Simulation summary

Ru (0001), bare, tricarbonyl(2,3-dimethylbutadiene)ruthenium adsorbed on a full inhibitor layer of ethanol (bound by EtOH → C2H5O* + ½ H2; 5.7 per nm²), cell footprint 1.57 nm²
functional: r2SCAN+rVV10
remark: not checked against measurements
molecular adsorption energy (negative if bound): -0.49 eV

low-density a-InGaZnO4 model with ρ = 5.24 g·cm⁻³, Zn atom (bonded to 3 O; 3.71 Å from the defect) at an O vacancy (charge +2; the missing O was bonded to 1 In and 2 Ga; nearest metals Ga at 1.9 Å, Ga at 2.2 Å, In at 2.7 Å, Ga at 3.2 Å and Zn at 3.5 Å)
functional: LAK on r2SCAN geometries
remark: such values missed their lab check; a learned potential made the glass
⁶⁷Zn quadrupolar coupling constant C_Q: 53.3 MHz

dimer-reconstructed Si(100)-(2×1) surface with each dimer atom capped by one H, etch step (*Si)2(*SiH)SiH + F2(g) → (*Si)(*SiH)SiHF + *SiF (F2 breaking the Si-Si back bond), simulation cell with a 1.18 nm² cross-section parallel to the surface
functional: r2SCAN+rVV10
remark: not checked against measurements
E(product) − E(separated reactants): -6.92 eV
energy change of reaction from isolated reactants to product, best site found: -7.00 eV

hydroxylated α-cristobalite SiO2(101) (single silanols, 4.9 OH/nm²), Si atom (in a molecule with no bond to the surface; bonded to N and 3 C) of intact adsorbed SiMe3(NEt2), areal coverage of 0.61 per square nanometer
functional: HSE06 ΔSCF on r2SCAN+rVV10 geometries
remark: not checked against measurements
core-level Si 2p3/2 binding-energy shift (relative to Si bonded to N and 3 C in gaseous SiMe3(NEt2)): 0.18 eV

amorphous Al2O3 with 7.2 OH per nm², reaction Mo(CO)6 → Mo(CO)5* + CO at a full inhibitor layer of hexanethiol (bound by HexSH + OH* → C6H13S* + H2O; 4.5 per nm²), 1.11 nm² cell
functional: ωB97M-V//r2SCAN+rVV10
remark: not checked against measurements; from a constrained structure, not a true saddle; one patch of a glass that a learned potential made; the slab has a lower form
saddle-point energy relative to the isolated reactants: 4.58 eV
activation barrier from the adsorbed state: 5.05 eV

OH-terminated m-HfO2(-111) (terminal OH: 2.3 nm⁻², bridging OH: 2.3 nm⁻²), surface Hf atom (bonded to 6 O, and to Ru of the adsorbate; 1.9 Å below the adsorbate-free surface's top heavy atom) beside the adsorbed product of the step O-H* + Ru(EtCp)2 → O-Ru(EtCp)* + EtCpH, areal coverage of 0.76 per square nanometer
functional: PBEsol ΔSCF on r2SCAN+rVV10 geometries
remark: its lab check passed, but had no case like this; the product may have lower forms; less sure for a transition metal in a compound
Hf 4f7/2 chemical shift referenced to the substrate's own Hf 4f7/2 line: -0.32 eV